| compound | symmetry | functional | formation energy [eV/atom] |
|---|---|---|---|
| Mg3ZnSi2S8 | R-3m, #166 | PBEsol | -0.93 |